crystal  system  method  remark  mean bond distance of K to its bonded neighbours [Å]
polar orthorhombic (Pca21) ZrO2 with K on 6.25% of the cation sites and compensating vacancies on 4.69% of the O sites  fully relaxed, single Zr30K2O61 SQS  r2SCAN+rVV10  a more distorted form of the stress-free polar phase is lower  2.605